Simulation summary

According to r2SCAN+D3(BJ), InPO (C2/m) has a mass per unit volume of 4.697 g cm⁻³, a mean nearest-neighbour (NN) spacing of 2.159 angstrom, a cell length a of 9.659 angstrom, a cell parameter along the b axis of 3.363 angstrom, a c lattice constant of 8.030 angstrom and an angle β between the conventional lattice vectors a and c of 118.7 °.